Simulation summary

- clean Rh(111), surface Rh atom (bonded to H and 9 Rh, and to Si of the adsorbate; 0.2 Å above the adsorbate-free surface's top heavy atom) beside reacted SiH(NMe2)3 (split into C6H18N3Si (on Rh) and H (on Rh)), at a coverage of 1.01/nm²: r2SCAN on r2SCAN+rVV10 geometries (remark: other products may be lower) ground-state partial charge on Rh from Bader analysis -0.41 e, Bader charge on Rh in the core-hole state, including the charge of the hole -0.44 e